[r2SCAN+rVV10 shifted to the HSE06 gap] C₄H₁₀N₂ [#14]: n (E ∥ b, λ = 589 nm) = 1.62, refractive index at 589 nm at 56° to the c axis = 1.63, refractive index at 589 nm in a direction 34° from the a axis = 1.65
[r2SCAN+rVV10 shifted to the HSE06 gap] C₁₂H₁₇N₃O₃ [#2]: refractive index at 589 nm in a direction 51° from the a axis = 1.58, index of refraction at 37° to the b-axis for a wavelength of 589 nm = 1.86, refractive index at 589 nm in a direction 44° from the a axis = 2.49
[r2SCAN+rVV10 shifted to the HSE06 gap] La6CrGe2Se14 [P1]: refractive index at 589 nm at 59° to the c axis = 2.67, refractive index at 589 nm at 40° to the c axis = 2.79, refractive index at 589 nm in a direction 28° from the a axis = 2.87
[r2SCAN shifted to the HSE06 gap] AgCeLiSe₃ [#11]: refractive index at 589 nm at 54° to the c axis = 2.43, refractive index at 589 nm in a direction 35° from the a axis = 2.83, n (E ∥ b, λ = 589 nm) = 3.28
[r2SCAN+rVV10 shifted to the HSE06 gap] C₁₀H₈N₆O₇ [#2]: index of refraction at 40° to the b-axis for a wavelength of 589 nm = 1.55, refractive index at 589 nm at 15° to the c axis = 2.16, refractive index at 589 nm in a direction 34° from the a axis = 2.33
[r2SCAN shifted to the HSE06 gap] SnGd₂S₅ [#55]: real part of the refractive index for E ∥ a at 589 nm = 3.36, n (E ∥ b, λ = 589 nm) = 3.30, refractive index along the c axis at 589 nm = 3.15
[r2SCAN+rVV10 shifted to the HSE06 gap] TmLaNa₂Te₄ [#10]: n(589 nm, E ⊥ ab) = 2.75, n (E ∥ b, λ = 589 nm) = 3.02, real part of the refractive index for E ∥ a at 589 nm = 3.05
[r2SCAN+rVV10 shifted to the HSE06 gap] YPSe₃S [#2]: refractive index at 589 nm at 15° to the c axis = 2.50, index of refraction at 10° to the b-axis for a wavelength of 589 nm = 2.69, refractive index at 589 nm in a direction 9° from the a axis = 2.77
[r2SCAN shifted to the HSE06 gap] PuZnPO [R-3m]: refractive index at 589 nm (E ⊥ c) = 3.13, refractive index along the c axis at 589 nm = 3.23
[r2SCAN shifted to the HSE06 gap] V₂ScNaO₇ [#5]: refractive index at 589 nm in a direction 18° from the a axis = 2.00, n (E ∥ b, λ = 589 nm) = 2.06, refractive index at 589 nm at 31° to the c axis = 2.10
[r2SCAN+rVV10 shifted to the HSE06 gap] BiAgFr₂ [#63]: real part of the refractive index for E ∥ a at 589 nm = 3.39, n (E ∥ b, λ = 589 nm) = 3.98, refractive index along the c axis at 589 nm = 4.26
[r2SCAN+rVV10 shifted to the HSE06 gap] Sr₂AsH [#14]: refractive index at 589 nm at 3° to the c axis = 2.82, n (E ∥ b, λ = 589 nm) = 2.83, index of refraction at 589 nm approximately perpendicular to the bc-plane = 2.93
[r2SCAN+rVV10 shifted to the HSE06 gap] Rb2PbTeS [P21/m]: refractive index at 589 nm in a direction 25° from the a axis = 2.38, refractive index at 589 nm at 39° to the c axis = 2.71, n (E ∥ b, λ = 589 nm) = 3.44
[r2SCAN shifted to the HSE06 gap] TlSmMo2O8 [Pbcn]: real part of the refractive index for E ∥ a at 589 nm = 2.11, n (E ∥ b, λ = 589 nm) = 2.15, refractive index along the c axis at 589 nm = 2.10
[r2SCAN shifted to the HSE06 gap] Li2BaAsH [Cmcm]: real part of the refractive index for E ∥ a at 589 nm = 2.82, n (E ∥ b, λ = 589 nm) = 3.12, refractive index along the c axis at 589 nm = 3.12
[r2SCAN+rVV10 shifted to the HSE06 gap] Ga₂SrBr₄ [#12]: refractive index at 589 nm in a direction 31° from the a axis = 2.18, refractive index at 589 nm at 18° to the c axis = 2.35, n (E ∥ b, λ = 589 nm) = 2.58
[r2SCAN shifted to the HSE06 gap with spin–orbit coupling] Np₃NaRb₂O₁₂ [#166]: refractive index at 589 nm (E ⊥ c) = 2.30, refractive index along the c axis at 589 nm = 2.01
[r2SCAN shifted to the HSE06 gap] Ga₂SrO₄ [#14]: refractive index at 589 nm in a direction 13° from the a axis = 1.74, n (E ∥ b, λ = 589 nm) = 1.77, refractive index at 589 nm at 17° to the c axis = 1.78
[r2SCAN+rVV10 shifted to the HSE06 gap] Rb₄AsH [#15]: refractive index along the c axis at 589 nm = 1.96, n (E ∥ b, λ = 589 nm) = 2.05, index of refraction for 589 nm light polarized perpendicular to the bc-plane = 2.53
[r2SCAN shifted to the HSE06 gap] CaPu(BO3)2 [R-3]: refractive index at 589 nm (E ⊥ c) = 1.88, refractive index along the c axis at 589 nm = 1.80
[r2SCAN+rVV10 shifted to the HSE06 gap] PuCdRbBr₆ [#163]: refractive index at 589 nm (E ⊥ c) = 1.75, refractive index along the c axis at 589 nm = 1.72
[r2SCAN shifted to the HSE06 gap with spin–orbit coupling] CaAtCl [#12]: refractive index at 589 nm in a direction 15° from the a axis = 1.98, refractive index at 589 nm at 36° to the c axis = 1.99, n (E ∥ b, λ = 589 nm) = 2.02
[r2SCAN shifted to the HSE06 gap] SnAlCsF₆ [#8]: refractive index at 589 nm at 16° to the c axis = 1.56, n (E ∥ b, λ = 589 nm) = 1.58, refractive index at 589 nm in a direction 16° from the a axis = 1.59
[r2SCAN+rVV10 shifted to the HSE06 gap] C₁₂H₁₀N₄O₂ [#14]: refractive index at 589 nm in a direction 9° from the a axis = 1.71, principal refractive index at 589 nm (axis nearly normal to the ab plane) = 1.98, n (E ∥ b, λ = 589 nm) = 2.11